Formula, Symmetry, Case, Functional, Remark, Result
Sr3CoZnO6, R-3c, "Cu substituting for Zn, 1 in 4", r²SCAN, doubtful, a-axis length 9.502 Å; c lattice constant 10.85 Å; average distance from the impurity site to the 6 nearest atoms 2.204 Å; ΔV_atom/V_atom 0.387 %
TiS2, I4/m, "neutral S-on-Ti antisite, 36-atom cell, Ti-rich", PET-OMat-S (machine-learned potential), -, formation enthalpy 7.18 eV
tetragonal CoCrTi2, P4/mmm, -, r²SCAN, -, electronic DOS in a window of about ±0.4 eV centered on the Fermi energy 0.912 states/eV per atom
monoclinic ZrS3, P21/m, "Lu-on-Zr substitution, 1 in 8", r²SCAN+rVV10, -, total spin magnetic moment of the cell 0.999 μ_B; largest local magnetic moment (spin contribution) 0.089 μ_B
rhombohedral HfMnF6, R-3, -, PBEsol+U, -, total magnetic moment per atom 0.62 μB/atom
trigonal ordered Zr0.5Ti0.5N, P-3m1, "neutral Zr vacancy (site 1 of 2), 48-atom cell", HISS, -, electronic DOS in a window of about ±0.4 eV centered on the Fermi energy 0.276 states/eV per atom
rhombohedral CsBr3, R-3m, -, HISS+SOC, -, computed energy band gap 3.70 eV
wurtzite-stannite Cu2MgSiS4, -, "Pt-on-Cu substitution, 25% Pt", r²SCAN, -, a-axis length 7.432 Å; unit-cell parameter b 6.586 Å; c lattice constant 6.159 Å; average distance from the impurity site to the 4 nearest atoms 2.475 Å; ΔV_atom/V_atom 0.964 %
hexagonal GaZr4N3, P63/mmc, -, r²SCAN, -, electronic DOS in a window of about ±0.4 eV centered on the Fermi energy 0.260 states/eV per atom
triclinic Sn2CdPb3Se6, P1, "neutral Se vacancy (next to 2 Cd, 2 Pb and 2 Sn), 24-atom cell", HSE06, -, mean radial displacement of the defect's first coordination shell (positive outward) -0.155 Å; largest host-atom relaxation distance 1.198 Å
monoclinic In3Tl3Au6Ba2, Pm, -, optB88-vdW, -, volume per atom 26.5 Å3/atom
monoclinic Pb7S3Se4(110) surface, C2/m, 8.3 Å film, TM, -, computed energy band gap 1.14 eV